Q: What does r²SCAN+U+rVV10 give for monoclinic Ni2(TeO3)Cl2 in P21/m, no. 11?
A: The electron effective mass parallel to the layers is 6.9 m_0, the electron effective mass for density of states calculations is 3.8 m_0, the CB effective density of states at 300 K is 1.9e+20 cm⁻³, the splitting between the lowest CB and the next like-spin CB is 0.01 eV, the effective mass of holes is 2.2 m_0 and the in-plane m_h* is 2.1 m_0.

Task: estimate the r²SCAN+rVV10 result for monoclinic KNaPbS2 in C2/m, no. 12.
Answer: electron effective mass parallel to the layers 0.39 m_0, electron effective mass for density of states calculations 0.56 m_0, CB effective density of states at 300 K 1.1e+19 cm⁻³, energy separation to the next conduction band 1.04 eV, effective mass of holes 2.6 m_0 and in-plane m_h* 3.4 m_0

Q: What does r²SCAN+U+rVV10 give for orthorhombic Mn(OH)Cl in Pnma, no. 62?
A: The electron effective mass parallel to the layers is 0.39 m_0, the electron effective mass for density of states calculations is 0.39 m_0, the CB effective density of states at 300 K is 6.1e+18 cm⁻³, the splitting between the lowest CB and the next like-spin CB is 0.76 eV, the effective mass of holes is 11 m_0 and the in-plane m_h* is 9.2 m_0.

Q: What does r²SCAN+rVV10 give for GaSeF in Pnnm?
A: The electron effective mass parallel to the layers is 0.26 m_0, the electron effective mass for density of states calculations is 0.29 m_0, the CB effective density of states at 300 K is 3.9e+18 cm⁻³, the energy separation to the next conduction band is 0.51 eV, the effective mass of holes is 1.2 m_0 and the in-plane m_h* is 4.3 m_0.

Q: What does r²SCAN+rVV10 give for CuI2Cl in P21/m?
A: The electron effective mass parallel to the layers is 1.6 m_0, the electron effective mass for density of states calculations is 2.7 m_0, the CB effective density of states at 300 K is 1.1e+20 cm⁻³, the energy separation to the next conduction band is 0.12 eV, the effective mass of holes is 2.4 m_0 and the in-plane m_h* is 3.4 m_0.

Task: estimate the r²SCAN+rVV10 result for orthorhombic SnGeSe2 in Pmn21, no. 31.
Answer: electron effective mass parallel to the layers 0.30 m_0, electron effective mass for density of states calculations 0.58 m_0, CB effective density of states at 300 K 1.1e+19 cm⁻³, energy separation to the next conduction band 0.43 eV, effective mass of holes 0.32 m_0 and in-plane m_h* 0.23 m_0

Q: What does r²SCAN+rVV10 give for monoclinic C14H10CdN12S2 in P21/c, no. 14?
A: The electron effective mass parallel to the layers is 11 m_0, the electron effective mass for density of states calculations is 12 m_0, the CB effective density of states at 300 K is 1e+21 cm⁻³, the energy separation to the next conduction band is 0.00 eV, the effective mass of holes is 4.2 m_0 and the in-plane m_h* is 2.8 m_0.

Q: What does r²SCAN+U+rVV10 give for monoclinic MgCo2Cl6 in C2/m, no. 12?
A: The electron effective mass parallel to the layers is 21 m_0, the electron effective mass for density of states calculations is 23 m_0, the CB effective density of states at 300 K is 2.8e+21 cm⁻³, the splitting between the lowest CB and the next like-spin CB is 0.00 eV, the effective mass of holes is 5.2 m_0 and the in-plane m_h* is 3.8 m_0.

Q: What does r²SCAN+rVV10 give for monoclinic C2H6NaO3PSe in P21/c, no. 14?
A: The electron effective mass parallel to the layers is 2.6 m_0, the electron effective mass for density of states calculations is 2.5 m_0, the CB effective density of states at 300 K is 9.7e+19 cm⁻³, the energy separation to the next conduction band is 0.23 eV, the effective mass of holes is 7.2 m_0 and the in-plane m_h* is 4.9 m_0.

Task: estimate the r²SCAN+rVV10 result for monoclinic SrNpBr6 in C2/m, no. 12.
Answer: electron effective mass parallel to the layers 6.1 m_0, electron effective mass for density of states calculations 3.8 m_0, CB effective density of states at 300 K 1.9e+20 cm⁻³, splitting between the lowest CB and the next like-spin CB 0.01 eV, energy separation to the opposite-spin conduction band minimum 0.69 eV and effective mass of holes 7.4 m_0

Task: estimate the r²SCAN+rVV10 result for monoclinic Hg2BrF3 in C2/m, no. 12.
Answer: electron effective mass parallel to the layers 0.31 m_0, electron effective mass for density of states calculations 0.33 m_0, CB effective density of states at 300 K 4.7e+18 cm⁻³, energy separation to the next conduction band 2.57 eV, effective mass of holes 4.1 m_0 and in-plane m_h* 4.0 m_0

Q: What does r²SCAN+rVV10 give for monoclinic Ta2VS6 in Cm, no. 8?
A: The electron effective mass parallel to the layers is 3.4 m_0, the electron effective mass for density of states calculations is 10 m_0, the CB effective density of states at 300 K is 8.1e+20 cm⁻³, the splitting between the lowest CB and the next like-spin CB is 0.00 eV, the effective mass of holes is 6.0 m_0 and the in-plane m_h* is 4.3 m_0.

Q: What does r²SCAN+rVV10 give for monoclinic Sn2SeS3 in Pm, no. 6?
A: The electron effective mass parallel to the layers is 0.42 m_0, the electron effective mass for density of states calculations is 1.3 m_0, the CB effective density of states at 300 K is 3.9e+19 cm⁻³, the energy separation to the next conduction band is 0.08 eV, the effective mass of holes is 0.76 m_0 and the in-plane m_h* is 0.57 m_0.

Q: What does r²SCAN+U+rVV10 give for VO(OH)2 in C2/c?
A: The electron effective mass parallel to the layers is 0.99 m_0, the electron effective mass for density of states calculations is 1.1 m_0, the CB effective density of states at 300 K is 2.7e+19 cm⁻³, the splitting between the lowest CB and the next like-spin CB is 0.33 eV, the energy separation to the opposite-spin conduction band minimum is 0.81 eV and the effective mass of holes is 8.6 m_0.

Task: estimate the r²SCAN+rVV10 result for monoclinic SnTeSe4 in C2/m, no. 12.
Answer: electron effective mass parallel to the layers 0.35 m_0, electron effective mass for density of states calculations 0.63 m_0, CB effective density of states at 300 K 1.3e+19 cm⁻³, energy separation to the next conduction band 1.32 eV, effective mass of holes 0.53 m_0 and in-plane m_h* 0.46 m_0

Task: estimate the r²SCAN+rVV10 result for orthorhombic SrThBr6 in Pmma, no. 51.
Answer: electron effective mass parallel to the layers 13 m_0, electron effective mass for density of states calculations 7.8 m_0, CB effective density of states at 300 K 5.4e+20 cm⁻³, energy separation to the next conduction band 0.00 eV, effective mass of holes 2.6 m_0 and in-plane m_h* 1.9 m_0

Q: What does r²SCAN+rVV10 give for ZrSnSe2S2 in Pmn21?
A: The electron effective mass parallel to the layers is 0.38 m_0, the electron effective mass for density of states calculations is 1.4 m_0, the CB effective density of states at 300 K is 3.9e+19 cm⁻³, the energy separation to the next conduction band is 0.00 eV, the effective mass of holes is 0.90 m_0 and the in-plane m_h* is 3.1 m_0.

Task: estimate the r²SCAN+rVV10 result for monoclinic LiTlSnS2 in C2/m, no. 12.
Answer: electron effective mass parallel to the layers 0.48 m_0, electron effective mass for density of states calculations 1.7 m_0, CB effective density of states at 300 K 5.5e+19 cm⁻³, energy separation to the next conduction band 0.06 eV, effective mass of holes 0.34 m_0 and in-plane m_h* 0.32 m_0

Task: estimate the r²SCAN+rVV10 result for monoclinic C12H11CdN9O3 in C2, no. 5.
Answer: electron effective mass parallel to the layers 3.0 m_0, electron effective mass for density of states calculations 5.0 m_0, CB effective density of states at 300 K 2.8e+20 cm⁻³, energy separation to the next conduction band 0.43 eV, effective mass of holes 25 m_0 and in-plane m_h* 17 m_0

Task: estimate the r²SCAN+rVV10 result for orthorhombic ScTeI in Pmmn, no. 59.
Answer: electron effective mass parallel to the layers 0.78 m_0, electron effective mass for density of states calculations 2.0 m_0, CB effective density of states at 300 K 7.2e+19 cm⁻³, energy separation to the next conduction band 0.00 eV, effective mass of holes 0.41 m_0 and in-plane m_h* 0.28 m_0

Task: estimate the r²SCAN+rVV10 result for monoclinic BaAl2Cl8 in P2/c, no. 13.
Answer: electron effective mass parallel to the layers 0.51 m_0, electron effective mass for density of states calculations 0.57 m_0, CB effective density of states at 300 K 1.1e+19 cm⁻³, energy separation to the next conduction band 0.21 eV, effective mass of holes 4.6 m_0 and in-plane m_h* 3.3 m_0

Task: estimate the r²SCAN+U+rVV10 result for monoclinic AgMn5Br12 in C2/m, no. 12.
Answer: electron effective mass parallel to the layers 3.7 m_0, electron effective mass for density of states calculations 5.2 m_0, CB effective density of states at 300 K 3e+20 cm⁻³, splitting between the lowest CB and the next like-spin CB 3.36 eV, effective mass of holes 4.1 m_0 and in-plane m_h* 2.9 m_0

Q: What does r²SCAN+rVV10 give for NaSCN·2H2O in P-1?
A: The electron effective mass parallel to the layers is 1.6 m_0, the electron effective mass for density of states calculations is 2.6 m_0, the CB effective density of states at 300 K is 1.1e+20 cm⁻³, the energy separation to the next conduction band is 0.16 eV, the effective mass of holes is 6.1 m_0 and the in-plane m_h* is 7.1 m_0.

Task: estimate the r²SCAN+rVV10 result for Sn2Se3S in Pm.
Answer: electron effective mass parallel to the layers 0.38 m_0, electron effective mass for density of states calculations 1.4 m_0, CB effective density of states at 300 K 4e+19 cm⁻³, energy separation to the next conduction band 0.06 eV, effective mass of holes 0.85 m_0 and in-plane m_h* 0.69 m_0

Q: What does r²SCAN+U+rVV10 give for triclinic Mn3Sb5O9I3 in P-1, no. 2?
A: The electron effective mass parallel to the layers is 1.4 m_0, the electron effective mass for density of states calculations is 3.7 m_0, the CB effective density of states at 300 K is 1.8e+20 cm⁻³, the splitting between the lowest CB and the next like-spin CB is 0.24 eV, the effective mass of holes is 5.8 m_0 and the in-plane m_h* is 5.8 m_0.

Q: What does r²SCAN+rVV10 give for monoclinic CmSbBr6 in C2, no. 5?
A: The electron effective mass parallel to the layers is 39 m_0, the electron effective mass for density of states calculations is 15 m_0, the CB effective density of states at 300 K is 1.5e+21 cm⁻³, the splitting between the lowest CB and the next like-spin CB is 0.00 eV, the energy separation to the opposite-spin conduction band minimum is 0.35 eV and the effective mass of holes is 2.0 m_0.

Q: What does r²SCAN+rVV10 give for PdGeS3 in Cmc21?
A: The electron effective mass parallel to the layers is 1.1 m_0, the electron effective mass for density of states calculations is 5.2 m_0, the CB effective density of states at 300 K is 3e+20 cm⁻³, the energy separation to the next conduction band is 0.00 eV, the effective mass of holes is 1.3 m_0 and the in-plane m_h* is 1.9 m_0.

Task: estimate the r²SCAN+rVV10 result for BiSb3Te3S3 in Cm.
Answer: electron effective mass parallel to the layers 0.17 m_0, electron effective mass for density of states calculations 0.23 m_0, CB effective density of states at 300 K 2.7e+18 cm⁻³, energy separation to the next conduction band 0.61 eV, effective mass of holes 0.24 m_0 and in-plane m_h* 0.24 m_0

Q: What does r²SCAN+U+rVV10 give for MgNi2Cl6 in C2/m?
A: The electron effective mass parallel to the layers is 4.8 m_0, the electron effective mass for density of states calculations is 16 m_0, the CB effective density of states at 300 K is 1.7e+21 cm⁻³, the splitting between the lowest CB and the next like-spin CB is 0.00 eV, the effective mass of holes is 1.9 m_0 and the in-plane m_h* is 1.2 m_0.

Q: What does r²SCAN+rVV10 give for monoclinic C3H4CuN3S in P21/c, no. 14?
A: The electron effective mass parallel to the layers is 2.3 m_0, the electron effective mass for density of states calculations is 3.5 m_0, the CB effective density of states at 300 K is 1.6e+20 cm⁻³, the energy separation to the next conduction band is 0.00 eV, the effective mass of holes is 9.0 m_0 and the in-plane m_h* is 6.0 m_0.

Q: What does r²SCAN+rVV10 give for monoclinic CaCd2Br6 in C2/m, no. 12?
A: The electron effective mass parallel to the layers is 0.35 m_0, the electron effective mass for density of states calculations is 0.35 m_0, the CB effective density of states at 300 K is 5.3e+18 cm⁻³, the energy separation to the next conduction band is 0.82 eV, the effective mass of holes is 1.7 m_0 and the in-plane m_h* is 2.3 m_0.

Q: What does r²SCAN+rVV10 give for orthorhombic SmSeCl in Pmmn, no. 59?
A: The electron effective mass parallel to the layers is 0.78 m_0, the electron effective mass for density of states calculations is 1.5 m_0, the CB effective density of states at 300 K is 4.6e+19 cm⁻³, the energy separation to the next conduction band is 0.00 eV, the effective mass of holes is 0.46 m_0 and the in-plane m_h* is 0.31 m_0.